First-principles data

Crystal; Space group; System; Theory; Remark; Result
La2Rh; P-3m1; -; rev-vdW-DF2; -; "density of states N(E) averaged over approximately EF ± 0.2 eV 1.151 states/eV per atom; average Fermi velocity 3.399 10⁵ m/s"
Pb2Si5C; Cmm2; -; r²SCAN; -; formation enthalpy 0.52 eV per atom
MgGeZn2S4; Pmm2; -; LDA; -; calculated VBM–CBM gap 1.12 eV
NiV; Pm-3m; -; HSE; without LO-TO splitting; maximum zone-center phonon frequency (no LO-TO splitting) 286 cm-1
Mg3ZnTe4; P-43m; -; PET-OMat-S+D3(BJ) (machine-learned potential); -; average volume per atom 31.8 Å3/atom
ordered Hf0.5Ti0.5Zn2; Pmmm; -; HSE; -; average volume per atom 16.1 Å3/atom
Sb2GaP3; R3; -; PET-OMat-S (machine-learned potential); without LO-TO splitting; maximum zone-center phonon frequency (no LO-TO splitting) 277 cm-1
CaCuAs; P63/mmc; -; r²SCAN; -; average volume per atom 19.9 Å3/atom
Zr3Pt6Fe2Co; C2/m; -; r²SCAN; -; "density of states N(E) averaged over approximately EF ± 0.4 eV 0.504 states/eV per atom; spin polarisation of the electronic states near the Fermi level -57.66 %; VRH shear modulus G 94.44 GPa; VRH Young's modulus 244.1 GPa; maximum local spin moment 2.701 μB; Hill-averaged Poisson ratio 0.292"
InAl3P3Bi; P3m1; at 1.5 GPa; HSE; -; softest optical mode frequency at q = 0 (negative if unstable) 39.30 cm-1
Ba3Ca4O7; Immm; -; GGA-PBEsol; -; softest optical mode frequency at q = 0 (negative if unstable) -140.6 cm-1
LaMnFePb2; I-4m2; -; HSE03; not the ground state; "density of states N(E) averaged over approximately EF ± 0.2 eV 0.403 states/eV per atom; spin polarisation of the electronic states near the Fermi level -29.31 %; maximum local spin moment 4.404 μB"
AlWO4; Cmmm; -; GGA-PBEsol; without LO-TO splitting; maximum zone-center phonon frequency (no LO-TO splitting) 869 cm-1
BiFeB2O6; R-3; -; HSE; not the ground state; softest optical mode frequency at q = 0 (negative if unstable) 113.8 cm-1
Ba3La; P-6m2; on the lattice of Ba3Sr; SevenNet-0 (machine-learned potential); without LO-TO splitting; maximum zone-center phonon frequency (no LO-TO splitting) 62 cm-1
Ag3AuSe2; R32; -2% [11-20] uniaxial strain; r²SCAN; -; mean transverse normal strain 0.810 %
AgAlSiS4; I-4; +1% biaxial (001) strain at constant perpendicular cell length; r²SCAN; -; "mean distance to the closest neighbouring atom 2.218 Å; shortest Si–X distance (X in the first shell) 2.137 Å; maximum distance from Si to its first-shell neighbors 2.137 Å"
NbHfB2; Amm2; -; MACE-MPA-0 (machine-learned potential); -; formation enthalpy -0.78 eV per atom
Ru3ZnAl4; Pmmm; -; HSE; -; calculated VBM–CBM gap 0.00 eV
RbAgBr2; R-3m; -; r²SCAN; -; average volume per atom 31.3 Å3/atom
Mg3Sc3Zn2Al; P-62m; -; HSE; -; formation enthalpy -0.22 eV per atom
HfGe3O8; P2/m; on the lattice of HfTi3O8; DD-PBE0; -; calculated VBM–CBM gap 3.11 eV
CdO; I4/m; +3.6% axial strain along [100] at fixed cross-section; PET-OMAD-S (machine-learned potential); -; softest optical mode frequency at q = 0 (negative if unstable) 44.58 cm-1
AlGeSb; R-3m; -; r²SCAN; "metallic, and in good metals electrons carry most of the heat; the lattice part leaves out scattering by electrons, so may be too high"; "softest optical mode frequency at q = 0 (negative if unstable) 45.65 cm-1; mean κ_lat (T = 300 K) 25.62 W/(m·K); in-plane (⊥ c) lattice thermal conductivity at room temperature 28.23 W/(m·K); κph ∥ c at room temperature 20.40 W/(m·K); isotropic average of the lattice thermal conductivity tensor at room temperature in the absence of isotopic disorder 26.81 W/(m·K)"